First-principles data

When rhombohedral SrTl$_2$Po$_2$ in R$\bar{3}$m is calculated with r2SCAN+rVV10, the n-type DOS effective mass is 1.3 mₑ, the conduction band effective density of states N$_c$ at 300 K is 3.5e+19 per cm³, the energy separation to the next conduction band is 0.52 eV, the hole effective mass is 0.34 mₑ, the valence band DOS mass is 0.34 mₑ and the N$_v$ at 300 K is 4.9e+18 per cm³. When monoclinic Ca$_5$MgTe$_6$ in C2/m is calculated with r2SCAN+rVV10, the n-type DOS effective mass is 0.95 mₑ, the conduction band effective density of states N$_c$ at 300 K is 2.3e+19 per cm³, the energy separation to the next conduction band is 0.53 eV, the hole effective mass is 0.64 mₑ, the valence band DOS mass is 1.0 mₑ and the N$_v$ at 300 K is 2.5e+19 per cm³.